one adsorbed Cu atom at a B-type step (triangular microfacet) of Cu(111) with an alternating Cu–Ni step edge | transition-state theory on r2SCAN+rVV10 (remark: this method missed its lab check on barriers; the added element's arrangement is assumed) | rate per path of descending the step by a hop (25 °C): 5100 s⁻¹ | rate per path of descending the step by a hop (100 °C): 270000 s⁻¹ | rate per path of descending the step by a hop (250 °C): 2.6e+07 s⁻¹ | rate per path of descending the step by a hop (400 °C): 3.2e+08 s⁻¹
Ir/Ir(111), single adatom at a B-type step | transition-state theory on RPBE with r2SCAN+rVV10's prefactor (remark: the same calculation in r2SCAN+rVV10 missed its lab check on barriers) | rate per path of descending the step by a hop (25 °C): 700000 s⁻¹ | rate per path of descending the step by a hop (100 °C): 1.3e+07 s⁻¹ | rate per path of descending the step by a hop (250 °C): 3.9e+08 s⁻¹ | rate per path of descending the step by a hop (400 °C): 2.5e+09 s⁻¹
single Ru adatom at a square-microfaceted A step of Ru(0001) whose edge has Sn in every third site | transition-state theory on PBEsol (remark: the same calculation in r2SCAN+rVV10 missed its lab check on barriers; the adatom is metastable, as it's lower once it enters or rearranges the surface; functionals disagree on its spin; the added element's arrangement is assumed) | rate per path of descending the step by a hop (25 °C): 1.2e-06 s⁻¹ | rate per path of descending the step by a hop (100 °C): 0.0065 s⁻¹ | rate per path of descending the step by a hop (250 °C): 120 s⁻¹ | rate per path of descending the step by a hop (400 °C): 27000 s⁻¹
a single Rh adatom at an A step (with a square microfacet), with Co in every second site of its edge, of Rh(111) | transition-state theory on r2SCAN+rVV10 with PBEsol's prefactor (remark: this method missed its lab check on barriers; the added element's arrangement is assumed) | rate per path of descending the step by a hop (25 °C): 0.94 s⁻¹ | rate per path of descending the step by a hop (100 °C): 280 s⁻¹ | rate per path of descending the step by a hop (250 °C): 180000 s⁻¹ | rate per path of descending the step by a hop (400 °C): 6.6e+06 s⁻¹